Within r2SCAN, an O atom (bonded to 2 In and 1 Ga; 2.73 Å from the defect) at an O vacancy holding two H (charge 0; as two H on metals; the missing O was bonded to 2 In and 1 Ga; nearest metals Ga at 1.7 Å, In at 2.0 Å, In at 2.4 Å, Ga at 3.3 Å and Zn at 3.8 Å) in low-density amorphous structure of InGaZnO4 at 4.75 grams per cubic centimetre (remark: not checked against measurements; a learned potential made the glass; with the core hole its sign may differ) is found to have an initial-state O 1s binding-energy shift (relative to its element's mean in the defect-free film) of 0.05 eV and an initial-state O 1s binding-energy shift (relative to the same atom without the defect) of 0.21 eV.